Simulation summary

| formula | space group | system | method | remark | result |
|---|---|---|---|---|---|
| Ir | Fm-3m | free-standing 0.68 nm thick (110) film, 5 atomic layers | PBEsol on rescaled r2SCAN geometries | not checked against measurements | energy per atom relative to the bulk crystal at 0 K 0.864 eV per atom; excess energy per unit nominal surface area at 0 K 3.33 J m⁻² |
| molybdenum | No. 229 | isolated 3 nm thick (111) slab, 33-atomic-layer-thick film | RPBE on rescaled r2SCAN geometries | not checked against measurements | energy per atom relative to the bulk crystal at 0 K 0.186 eV per atom; excess energy per unit nominal surface area at 0 K 2.81 J m⁻² |
| columbium | No. 229 | freestanding nanowire (growth direction [100], diameter 0.79 nm), 9 atoms/cell | r2SCAN | not checked against measurements; magnetic here, unlike the bulk, perhaps spuriously | energy per atom relative to the bulk crystal at 0 K 1.385 eV per atom; excess energy per unit nominal surface area at 0 K 2.41 J m⁻² |
| Al3Sc | Pm-3m | free-standing 0.24 nm thick (111) film, 1 atomic layer | r2SCAN | not checked against measurements | energy per atom relative to the bulk crystal at 0 K 1.136 eV per atom; excess energy per unit nominal surface area at 0 K 1.26 J m⁻² |
| cobalt monosilicide | No. 198 | freestanding nanowire (growth direction [111], diameter 0.59 nm), 20 atoms per unit cell, composition Co10Si10 | RPBE on rescaled r2SCAN geometries | not checked against measurements | energy per atom relative to the bulk crystal at 0 K 1.050 eV per atom; excess energy per unit nominal surface area at 0 K 2.30 J m⁻² |
| IrAl | No. 221 | freestanding nanowire (growth direction [111], diameter 1.33 nm), 54 atoms per unit cell, composition Al27Ir27 | RPBE on rescaled r2SCAN geometries | not checked against measurements | energy per atom relative to the bulk crystal at 0 K 0.528 eV per atom; excess energy per unit nominal surface area at 0 K 2.05 J m⁻² |
| copper dialuminide | No. 140 | freestanding nanowire (growth direction [001], diameter 1.91 nm), 96 atoms per unit cell, composition Al64Cu32 | RPBE on rescaled r2SCAN geometries | not checked against measurements | energy per atom relative to the bulk crystal at 0 K 0.228 eV per atom; excess energy per unit nominal surface area at 0 K 1.17 J m⁻² |
| PtAl | No. 198 | freestanding nanowire (growth direction [111], diameter 0.42 nm), 8 atoms per unit cell, composition Al4Pt4 | RPBE on rescaled r2SCAN geometries | not checked against measurements; partly reconstructed from the ideal cut | energy per atom relative to the bulk crystal at 0 K 1.425 eV per atom; excess energy per unit nominal surface area at 0 K 1.60 J m⁻² |
| rhodium monosilicide | No. 198 | freestanding nanowire (growth direction [110], diameter 0.86 nm), 30 atoms per unit cell, composition Rh15Si15 | PBEsol on rescaled r2SCAN geometries | not checked against measurements | energy per atom relative to the bulk crystal at 0 K 0.831 eV per atom; excess energy per unit nominal surface area at 0 K 2.24 J m⁻² |
| cobalt metal | No. 194 | freestanding nanowire (growth direction [10-10], diameter 0.86 nm), 24 atoms/cell | RPBE on rescaled PBEsol geometries | not checked against measurements | energy per atom relative to the bulk crystal at 0 K 0.732 eV per atom; excess energy per unit nominal surface area at 0 K 2.33 J m⁻² |
| moly disilicide | No. 139 | freestanding nanowire (growth direction [001], diameter 0.77 nm), 27 atoms per unit cell, composition Mo9Si18 | r2SCAN | not checked against measurements | energy per atom relative to the bulk crystal at 0 K 1.007 eV per atom; excess energy per unit nominal surface area at 0 K 2.31 J m⁻² |
| nickel monoaluminide | No. 221 | isolated 0.74 nm thick (111) slab, 9 atomic layers, symmetric Al termination | r2SCAN | not checked against measurements | energy per atom relative to the bulk crystal at 0 K (excess atoms referenced to Al metal) 0.328 eV per atom; surface energy per nominal area at 0 K (excess atoms referenced to Al metal) 1.67 J m⁻² |
| cobalt disilicide | No. 225 | isolated 3.01 nm thick (110) slab, 16-atomic-layer-thick film | RPBE on rescaled r2SCAN geometries | not checked against measurements | energy per atom relative to the bulk crystal at 0 K 0.082 eV per atom; excess energy per unit nominal surface area at 0 K 1.54 J m⁻² |
| nickel monosilicide | No. 62 | isolated 3.07 nm thick (100) slab, 48-atomic-layer slab, Si-terminated on both sides, unrelaxed spacing of 0.87 Å to the subsurface Ni layer | RPBE on rescaled r2SCAN geometries | not checked against measurements | energy per atom relative to the bulk crystal at 0 K 0.094 eV per atom; excess energy per unit nominal surface area at 0 K 1.89 J m⁻² |
| Pt | Fm-3m | free-standing 2.94 nm thick (100) film, 15 atomic layers | PBEsol | not checked against measurements | energy per atom relative to the bulk crystal at 0 K 0.143 eV per atom; excess energy per unit nominal surface area at 0 K 2.24 J m⁻² |
| niobium monophosphide | No. 109 | isolated 0.5 nm thick (100) slab, 3-atomic-layer-thick film | r2SCAN | not checked against measurements; magnetic here, unlike the bulk, perhaps spuriously | energy per atom relative to the bulk crystal at 0 K 1.105 eV per atom; excess energy per unit nominal surface area at 0 K 2.76 J m⁻² |
| titanium(III) nitride | No. 225 | isolated 3.06 nm thick (111) slab, 25 atomic layers, symmetric Ti termination | r2SCAN | not checked against measurements; magnetic here, unlike the bulk, perhaps spuriously | energy per atom relative to the bulk crystal at 0 K (excess atoms referenced to Ti metal) 0.071 eV per atom; surface energy per nominal area at 0 K (excess atoms referenced to Ti metal) 1.84 J m⁻² |
| tungsten monocarbide | No. 187 | freestanding nanowire (growth direction [2-1-10], diameter 1.54 nm), 52 atoms per unit cell, composition W26C26 | r2SCAN | not checked against measurements; magnetic here, unlike the bulk, perhaps spuriously | energy per atom relative to the bulk crystal at 0 K 0.734 eV per atom; excess energy per unit nominal surface area at 0 K 4.33 J m⁻² |
| zirconium(III) nitride | No. 225 | freestanding nanowire (growth direction [111], diameter 0.44 nm), 10 atoms per unit cell, composition Zr5N5 | r2SCAN | not checked against measurements; magnetic here, unlike the bulk, perhaps spuriously | energy per atom relative to the bulk crystal at 0 K 1.889 eV per atom; excess energy per unit nominal surface area at 0 K 2.76 J m⁻² |
| rhodium aluminide | No. 221 | freestanding nanowire (growth direction [111], diameter 1.55 nm), 74 atoms per unit cell, composition Al37Rh37 | RPBE on rescaled r2SCAN geometries | not checked against measurements | energy per atom relative to the bulk crystal at 0 K 0.405 eV per atom; excess energy per unit nominal surface area at 0 K 1.85 J m⁻² |
| titanium monoaluminide | No. 123 | freestanding nanowire (growth direction [001], diameter 0.78 nm), indices of the four-atom cell, 12 atoms per repeat, as Al6Ti6 | PBEsol on rescaled r2SCAN geometries | not checked against measurements | energy per atom relative to the bulk crystal at 0 K 1.170 eV per atom; excess energy per unit nominal surface area at 0 K 2.29 J m⁻² |
| Au | Fm-3m | free-standing 1.75 nm thick (110) film, 12 atomic layers | PBEsol on rescaled r2SCAN geometries | not checked against measurements | energy per atom relative to the bulk crystal at 0 K 0.151 eV per atom; excess energy per unit nominal surface area at 0 K 1.23 J m⁻² |
| dimolybdenum nitride | No. 141 | freestanding nanowire (growth direction [100], diameter 0.46 nm), 6 atoms per unit cell, composition Mo4N2 | RPBE on rescaled r2SCAN geometries | not checked against measurements; run without spin, though it may be magnetic | energy per atom relative to the bulk crystal at 0 K 1.263 eV per atom; excess energy per unit nominal surface area at 0 K 1.93 J m⁻² |
| titanium disilicide | No. 70 | freestanding nanowire (growth direction [010], diameter 0.57 nm), a < b < c setting, 15 atoms per wire unit cell, composition Ti5Si10 | r2SCAN | not checked against measurements; partly reconstructed from the ideal cut | energy per atom relative to the bulk crystal at 0 K 1.091 eV per atom; excess energy per unit nominal surface area at 0 K 1.78 J m⁻² |
| elemental rhodium | No. 225 | freestanding nanowire (growth direction [100], diameter 1.21 nm), 32 atoms/cell | PBEsol on rescaled r2SCAN geometries | not checked against measurements | energy per atom relative to the bulk crystal at 0 K 0.843 eV per atom; excess energy per unit nominal surface area at 0 K 3.02 J m⁻² |
| Ta | Im-3m | free-standing 0.44 nm diameter [110] nanowire, 4 atoms per repeat | RPBE on rescaled r2SCAN geometries | not checked against measurements; run without spin, though it may be magnetic | energy per atom relative to the bulk crystal at 0 K 2.612 eV per atom; excess energy per unit nominal surface area at 0 K 2.52 J m⁻² |
| W | Im-3m | free-standing 1.28 nm diameter [110] nanowire, 36 atoms per repeat | PBEsol on rescaled r2SCAN geometries | not checked against measurements | energy per atom relative to the bulk crystal at 0 K 1.240 eV per atom; excess energy per unit nominal surface area at 0 K 4.01 J m⁻² |
| tantalum monoarsenide | No. 109 | isolated 1.76 nm thick (001) slab, asymmetric slab of 12 atomic layers, Ta-terminated top surface | PBEsol on rescaled r2SCAN geometries | not checked against measurements | energy per atom relative to the bulk crystal at 0 K 0.292 eV per atom; excess energy per unit nominal surface area at 0 K 2.40 J m⁻² |
| elemental ruthenium | No. 194 | freestanding nanowire (growth direction [0001], diameter 0.49 nm), 6 atoms/cell | r2SCAN | not checked against measurements; magnetic here, unlike the bulk, perhaps spuriously | energy per atom relative to the bulk crystal at 0 K 2.236 eV per atom; excess energy per unit nominal surface area at 0 K 3.26 J m⁻² |
| nickel disilicide | No. 225 | freestanding nanowire (growth direction [100], diameter 0.43 nm), 6 atoms per unit cell, composition Ni2Si4 | RPBE on rescaled r2SCAN geometries | not checked against measurements; partly reconstructed from the ideal cut | energy per atom relative to the bulk crystal at 0 K 1.088 eV per atom; excess energy per unit nominal surface area at 0 K 1.39 J m⁻² |
| dinickel silicide | No. 62 | freestanding nanowire (growth direction [001], diameter 0.48 nm), 12 atoms per unit cell, composition Ni8Si4 | RPBE on rescaled r2SCAN geometries | not checked against measurements | energy per atom relative to the bulk crystal at 0 K 1.061 eV per atom; excess energy per unit nominal surface area at 0 K 1.85 J m⁻² |
| cobalt monoaluminide | No. 221 | freestanding nanowire (growth direction [110], diameter 0.93 nm), 24 atoms per unit cell, composition Al12Co12 | r2SCAN on rescaled PBEsol geometries | not checked against measurements | energy per atom relative to the bulk crystal at 0 K 0.831 eV per atom; excess energy per unit nominal surface area at 0 K 2.75 J m⁻² |